Calculated properties

molybdenum ruthenium nickel silicide (Mo2RuNiSi2) [F-43m, cubic] was studied in PBEsol, where its net magnetization equals 0.09 Bohr magnetons per atom.
Within rVV10, platinum palladium selenide (PtPd2Se6) [C2/m, monoclinic] is found to have a V/N of 21.2 Å³ per atom.
Mn2Ru5RhGa4 intermetallic [Cm, monoclinic] (under biaxial strain of +2% in the (010) plane) was studied in r²SCAN (remark: not the ground state), where its net magnetization equals 0.48 Bohr magnetons per atom.
Ca3STe2 [P-3m1, trigonal] was studied in HSE06, where its V/N equals 29.1 Å³ per atom.